Simulation summary

Crystal; Symmetry; Case; Functional; Remark; Result; experiment
gas-phase dissociative ionization e⁻ + TiCp(NMe2) → TiCp + NMe2⁺ + 2 e⁻; -; -; ωB97M-V//ωB97X-D3(BJ); "not checked against measurements; a ground state's spin is unsure; the ion is taken intact, though it has a lower isomer"; thermochemical threshold energy at 0 K 12.49 eV; -
Si-terminated HfSi(210) slab with SiBr3 adsorbed (bulk axes b < c < a); -; -; rev-vdW-DF2; -; "shortest bond from adsorbate Si to surface Hf 2.62 Å; shortest bond from adsorbate Br to surface Hf 2.75 Å; longest Br-Si bond length within the adsorbate 2.50 Å"; -
CaCu5; P6/mmm, no. 191; r2SCAN structure; LAK + Boltzmann transport with a constant relaxation time; the same calculation in r2SCAN missed its lab check on Hall coefficients for a constant mean free path; "ordinary weak-field Hall coefficient at 295 K (negative if electron-like) (field along a) -0.182 ×10⁻¹⁰ m³/C; ordinary weak-field Hall coefficient at 295 K (negative if electron-like) (field along c) -2.36 ×10⁻¹⁰ m³/C; ordinary weak-field Hall coefficient at 295 K (negative if electron-like) (averaged over directions) -0.908 ×10⁻¹⁰ m³/C"; -
near-interfacial V_O in model 2 of an amorphous SiO2/InGaZnO4 bilayer, both layers amorphous; -; 3.0 Å into the amorphous SiO2 from interface 2, at a site bonded to 2 Si; HSE06; "one site in one model; shallow levels aren't counted"; stable charge across the gap of amorphous InGaZnO4 2 e; -
H in bcc Mo (at the Σ13 (510)[001] STGB); -; interstitial, 1.32 solute atoms per nm²; r2SCAN + Landauer transport; "this method missed its lab check on pure metals' clean boundaries; may not be converged"; "specific resistance added to the clean boundary's -0.035 fΩ m²; specific resistance 0.553 fΩ m²; mean electron reflection probability 40.6 %; Landauer conductance per area 0.7334 ×10¹⁵ S/m²"; -
a-Al2O3 (7.2 OH/nm²); -; "reaction [C2H5O]* + Mo(NtBu)2(NMe2)2 → NMe2* + [C2H5O]Mo(NtBu)2(NMe2) (Mo(NtBu)2(NMe2)2 = bis(tert-butylimido)bis(dimethylamido)molybdenum) at a full inhibitor layer of ethanol (bound by EtOH + OH* → C2H5O* + H2O; 5.4 per nm²), 1.11 nm² cell"; rev-vdW-DF2//r2SCAN+rVV10; "not checked against measurements; in the adsorbed product the ligand only bridges to the surface; one patch of a glass that a learned potential made; the slab has a lower form"; reaction energy (from the separated reactants to the adsorbed products) 0.92 eV; -
Cu2Cd Laves phase; P6_3/mmc, no. 194; -; RPBE; -; "lattice constant a 5.115 Å; lattice constant c 8.2174 Å"; a = 4.96, c = 7.99 Å (MgZn2 type (C14))
(0001) face of beta-Si3N4 carrying 6.0 OH and 6.0 NH groups per square nanometer; -; etch step (*N)2(*NH)SiF + HF(g) + HF(g) → (*N)2SiF2···*NH2 + HF(g) (HF adding across the Si-N back bond (to *NH), with a second HF as the proton's relay), 1.50 nm² cell; transition-state theory on rev-vdW-DF2//r2SCAN+rVV10; "r2SCAN+rVV10 missed its lab check on barriers; a higher saddle may lie on the way; the products lie above the transition state; the surface is metastable, as it has a lower form"; "log10 of the rate constant of crossing the barrier in s⁻¹ (from the adsorbed state, 25 °C) -0.8; log10 of the rate constant of crossing the barrier in s⁻¹ (from the adsorbed state, 250 °C) 4.4; log10 of the rate constant of crossing the barrier in s⁻¹ (from the adsorbed state, 600 °C) 7.1"; -